First-principles data

ordered Hf0.5Zr0.5O2 (Pc, #7), Rh on the Hf site, polar orthorhombic phase, Hf and Zr in alternate (001) planes, charge 0, spin 1/2, about C1 symmetry, nucleus: Zr with 7 O at 2.06 to 2.29 Å, 3.62 Å from the atom with the most spin by r2SCAN on HSE06 geometries (remark: not checked against measurements) → e²qQ/h (⁹¹Zr) 16.4 MHz
2H-aluminum nitride, pair made of Zr on the Al site and H in an interstitial position, charge +1, spin 1/2, about Cs symmetry, nucleus: Zr with 5 N at 2.04 to 2.90 Å and 1 H at 2.09 Å, part of the defect, 2.09 Å from the atom with the most spin by DD-PBE0 on HSE06 geometries (remark: this charge is never the stable one; the sign means little, as η is near 1) → e²qQ/h (⁹¹Zr) -24.9 MHz
monoclinic ZrO2 (P21/c), C on O's site next to La on Zr's site, charge 0, spin 1/2, on the O site with 4 Zr at a mean 2.21 Å, about C1 symmetry, nucleus: Zr with 6 O at 2.02 to 2.39 Å and 1 C at 2.15 Å, 2.15 Å from the atom with the most spin by r2SCAN on HSE06 geometries → e²qQ/h (⁹¹Zr) -58.7 MHz, Voronoi atomic spin population ρ 0.008 electrons
monoclinic hafnia, pair made of Ti on the Hf site and Zr on the Hf site, charge +1, spin 1/2, about C1 symmetry, nucleus: Zr with 7 O at 2.03 to 2.24 Å, part of the defect, 2.24 Å from the atom with the most spin by DD-PBE0 on HSE06 geometries (remark: not checked against measurements) → e²qQ/h (⁹¹Zr) -36.1 MHz